We ran optB88-vdW//rev-vdW-DF2 on atomic Mo adsorbed on Mo(111) (remark: the same calculation in rev-vdW-DF2 missed its lab check) and found that its ΔE_f (reference: Mo(s)) is 0.19 eV.

We ran transition-state theory on ωB97M-V//r²SCAN+rVV10 on the reaction pyrrole → NC4H4* + H* (by N-H scission, opening one of the surface's Si-N bonds) on amorphous Si₃N₄ surface with 4.3 NH₂ nm⁻² and 4.3 NH nm⁻² (A = 1.16 nm², P = 10 Pa) (remark: r2SCAN+rVV10 missed its lab check on sticking probabilities; a lower path may exist; its edge-sharing tetrahedra may be unusually reactive; one patch of a glass that a learned potential made; the slab has a lower form) and found that its Arrhenius activation energy at 250 °C, relative to the adsorbed state is 1.51 eV, its log10 of the first-order rate constant for reaction of the adsorbed species, in s⁻¹, at 250 °C is -1.9, its log10 of the reverse rate constant in s⁻¹ at 250 °C is -0.2 and its log₁₀ of the forward reaction rate per surface site (s⁻¹) at 250 °C, back reaction ignored is -7.0.

We ran r²SCAN+rVV10 on Ba/Nb co-doped tetragonal ZrO₂ (P42/nmc) with 3.12% Ba and 6.25% Nb on the cation sites (fully relaxed, single Zr₂₉Nb₂BaO₆₄ SQS) (remark: the tetragonal cell is distorted, and is tetragonal only on average; the cell is held, and may deform if free) and found that its effective infrared-active mode frequency is 216 1/cm.

When an unsupported (110) film with a thickness of 1.21 nm, made of Rh (space group Fm3̄m, no. 225) (9 atomic layers thick, top surface covered by an ordered oxygen overlayer at 9.8 atoms nm⁻²) is calculated with r2SCAN (remark: magnetic here, unlike the bulk, perhaps spuriously; functionals differ widely on its moments; another spin state competes), the density of states at the Fermi energy per conductor atom is 1.38 states/(eV atom).

We ran ωB97M(2)//PBE0-D3(BJ) on gaseous WOCl2 (remark: a ground state's spin is unsure) and found that its energy of the broken-symmetry singlet relative to the triplet is 2.5 kJ/mol.

When the electron-impact fragmentation of HfH₃Cl gas into the cation HfH₃⁺ and the atomic anion Cl⁻ is calculated with r²SCAN-D4//ωB97X-D3(BJ) (remark: not checked against measurements), the thermodynamic energy threshold E_thr at 0 K is 9.49 eV.

When gaseous Mo(NtBu)2(NMe2)2 is calculated with PBE0-D3(BJ), the shortest Mo–N bond distance between the central atom and a ligand is 1.740 Å, the maximum Mo-N distance between the central atom and its ligands is 1.960 Å, the intrinsic atomic orbital charge on the central Mo is 1.40 e and the q(Mo) of the central atom from Bader analysis is 2.31 e.

We ran PBEsol on random substitution of aluminum by scandium in ScAl₃ (space group Pm3̄m, no. 221) (c = 12.0/100 per lattice site, or 16% relative to Al sites only) and found that its density of states at the Fermi level is 0.64 states/(eV atom).

When O on C's site next to O on C's site in 4H-SiC (space group P63mc) (4H polytype, charge +2, on the C site with 4 Si at 1.88 to 1.90 Å, atom: O with 3 Si at 1.80 to 1.83 Å, part of the defect) is calculated with PBEsol ΔSCF on r²SCAN geometries (remark: such values missed their lab check), the O 1s core-level binding energy shift relative to substitutional O on the C site in charge state +2 is -0.54 eV.

When the etch step (*O)SiF3 + H2O(g) → *OH + SiF3(OH)(g) (H2O breaking the last Si-O back bond; once the site has reacted with 2 HF) on amorphous SiO₂ surface with an OH density of 4.1 nm⁻² (Si site with initial d(Si–F) = 1.57, 1.57, 1.57 Å and d(Si–O) = 1.59 Å, 1.45 nm² supercell) is calculated with transition-state theory on ωB97M-V//r²SCAN+rVV10 (remark: r2SCAN+rVV10 missed its lab check on barriers; one patch of a glass that a learned potential made; one site of one small amorphous model; the surface is metastable, as it has a lower form), the lg(r/s⁻¹) per free surface site at 250 °C, starting from the gas at a pressure of 1 Torr is -6.0, the lg(r/s⁻¹) per free surface site at 600 °C, starting from the gas at a pressure of 1 Torr is -3.0, the log10 of the surface reaction rate constant in s⁻¹ at 25 °C, from the adsorbed state is -12.7, the log10 of the surface reaction rate constant in s⁻¹ at 250 °C, from the adsorbed state is -2.2 and the log10 of the surface reaction rate constant in s⁻¹ at 600 °C, from the adsorbed state is 3.4.

We ran rev-vdW-DF2 on an ordered monolayer of the carboxylic acid C12H22O2 (R-COOH → RCOO* + H*, R = undec-10-enyl, H* on a surface anion) on bare (111)-oriented Cu₂O surface (molecular coverage 3.23 nm⁻², 1 per periodic cell) (remark: this kind of calculation missed its lab check; such tilts were far too large; a non-stoichiometric surface may be more stable; protons moved, so the layer isn't quite the equation's product; includes a rearrangement of the surface) and found that its θ_tilt of the chains (vs surface normal) is 52 deg.

We ran B2GP-PLYP-D3(BJ)//ωB97X-D3(BJ) on ScCl₂⁻ formation through loss of neutral NCO in DEA to gaseous ScCl₂(NCO) (remark: not checked against measurements) and found that its thermodynamic energy threshold E_thr at 0 K is 3.89 eV.

When Pb single atom on defective free-standing 1H-TaS₂ monolayer with one missing Ta atom is calculated with r²SCAN+rVV10 on rev-vdW-DF2 geometries (remark: this method missed its lab check; noisy, as this method makes the sheet falsely magnetic), the binding strength at the deepest site, measured from the isolated atom (positive if bound) is 4.68 eV, the E_TS (through-sheet penetration, free atom = 0) is -3.73 eV, the energy at the most stable site relative to an adatom on the pristine sheet is -1.28 eV and the energy at the through-sheet saddle point with respect to an adatom on the defect-free sheet is -0.32 eV.

When Si-O bond cleavage in Si(OH)₃-OH by HF₂⁻ in aqueous solution (explicit solvation by 3 further H2O, 1 mol dm⁻³ etchant, by an associative mechanism) is calculated with ωB97M-V/SMD//B3LYP-D4 (remark: this method missed its lab check), the product complex (PC) electronic energy relative to infinitely separated reactants is -72.1 kJ/mol.

When bare m-ZrO₂(1̄11) with adsorbed B₂H₆ (non-dissociative adsorption, θ = 0.75 nm⁻²) is calculated with ωB97M-V//r²SCAN+rVV10 (remark: not checked against measurements; at best metastable, as a reacted form is lower in r2SCAN+rVV10), the adsorption energy, negative when adsorption is favourable is -0.61 eV.

We ran transition-state theory on r²SCAN+rVV10 on one CO2 molecule in organosilicate glass (SiCOH) with 25% of the bridging O atoms replaced by CH₂ (Si₃₂C₁₆O₄₈H₃₂ supercell) (passing through a ring of 8 Si, 2 C and 6 O at one cell's bottleneck, centered 1.58 Å from the nearest atom of the glass before gas insertion, closest approach O to H 2.32 Å) (remark: not checked against measurements; the glass is a bond-switching model; may hold only below about 10^4 Pa; uncertain by an order of magnitude or more; a real film may be far more permeable) and found that its log10 permeability coefficient (mol m⁻¹ s⁻¹ Pa⁻¹) for that cell at 25 °C, dilute gas is -21.9.

We ran r²SCAN+rVV10 on the reaction O-[C4H13NSi]* + MoO2Cl2 → O-MoOCl2(O[C4H13NSi])* at a full inhibitor layer of bis(dimethylamino)dimethylsilane (bound by SiMe2(NMe2)2 + 2 H* → SiC4H13N* + C2H7N; 2.0 per nm²), less one molecule per cell, on a-WO₃ with 4.1 OH/nm² (W native oxide model) (slab cell with a surface area of 1.46 nm²) (remark: one patch of a glass that a learned potential made) and found that its smaller reactive Si-O separation at the transition state is 1.71 Å, its longer reacting Si–O bond distance at the saddle point is 2.20 Å and its r‡(Mo–O) for the reacting atoms is 3.41 Å.

When the asymmetric Σ3 (111̄)/(1̄1̄5) tilt boundary about [11̄0] in rock-salt-structured HfN is calculated with RPBE (remark: not checked against measurements), the GBE (grain boundary energy) is 1.367 J m⁻².

When an O atom (bonded to 1 In and 3 Zn at 1.98 to 2.20 Å) in amorphous In-Ga-Zn-O (In:Ga:Zn = 3:1:2) (quenched sample no. 3, free of defects) is calculated with HSE06 on r²SCAN geometries (remark: such values missed their lab check; a learned potential made the glass), the C_Q(¹⁷O) is -3.26 MHz.

We ran rev-vdW-DF2 on CHCCCHCHC* dissociation into CCHCHC* and CHC* on O-precovered Ir(211) (5.5 O/nm²) (lateral cell area: 1.09 nm²) (remark: not checked against measurements) and found that its reaction energy with each species adsorbed separately is -0.65 eV.

We ran HSE06 on an adatom of Se on free-standing monolayer 2H-MoS2 (remark: such values missed their lab check) and found that its transition level ε(1+/0) measured from the VBM is -0.21 eV, its transition level ε(1+/0) measured down from the CBM is 2.43 eV and its vacuum-referenced (+1/0) charge transition level is -6.59 eV.

We ran r2SCAN on B3-type AlN with Yb at 4.17% cation-site occupancy (fully relaxed, single Al₄₆Yb₂N₄₈ SQS) (remark: not checked against measurements) and found that its cell parameter a is 4.403 Å.

When monolayer WS2 on a polar monolayer of CuGaP2Se6 (2×2 on 1×1 cells, the polar layer strained to fit, the polar layer's dipole towards WS2, which lies on its side with the Cu) is calculated with optB86b-vdW (remark: not checked against measurements), the interlayer adhesion energy is 21.63 meV Å⁻², the interlayer separation measured between the facing planes of atoms is 3.320 Å and the step in the planar-averaged electrostatic potential, upper vacuum minus lower is 0.237 V.

We ran rev-vdW-DF2 on the reaction CFCO* → CF* + CO* on Ru(0001) (remark: this method missed its lab check) and found that its activation energy from the adsorbed reactant is 0.25 eV.